Calculated properties

* Ba3HfSnPbO9 [P3m1]: GGA-PBEsol mean electron mass 0.25 m_e
* AgAlGeS<sub>4</sub> [I-4]: r²SCAN mean electron mass 0.31 m_e
* Cd<sub>2</sub>Al<sub>2</sub>S<sub>2</sub>Se<sub>3</sub> [P-3m1]: PBEsol+D3(BJ) mean electron mass 0.27 m_e
* In3AlS6 [R3]: r²SCAN mean electron mass 0.13 m_e
* RbNaCdSe<sub>2</sub> [I-4m2]: EV93 mean electron mass 0.24 m_e
* Mg<sub>2</sub>PbZnSe<sub>4</sub> [I-42m]: mBEEF mean electron mass 0.59 m_e
* Na2YAgI2Br4 [P1]: HSE mean electron mass 0.91 m_e
* Li<sub>2</sub>ZnGeTe<sub>4</sub> [I-42m]: r²SCAN mean electron mass 0.25 m_e